Simulation summary

At the HSE level, ZrNbO4 (C2/m) shows a theoretical band gap of 1.39 eV.
At the Boltzmann equation in r2SCAN level, AgCd2AlTe4 (I-42m) shows a share of the lattice thermal conductivity that is tunnelling between modes in r2SCAN at 300 K of 3.54 %, a ratio of the best direction's lattice thermal conductivity to the worst's at 300 K by the Boltzmann equation in r2SCAN of 1.02, a lattice thermal conductivity in its worst direction at 300 K by the Boltzmann equation in r2SCAN of 2.30 W/(m K), a mean width of the phonons, as a share of their frequency, in r2SCAN at 300 K of 2.5 % and a mean lattice thermal conductivity at 300 K by the Boltzmann equation in r2SCAN of 2.32 W/(m K).
At the r²SCAN level, Y8As3S4 (C2/m) shows a product of λ and the phonons' mean square energy in r2SCAN of 117 meV² and a logarithmic mean energy of the phonons that couple in r2SCAN of 17.5 meV.
At the r2SCAN, with independent particles level, NaCr2Te4 (P2/m) shows a film's extinction coefficient k at 248 nm of 1.60 and a film's refractive index n at 248 nm of 1.97.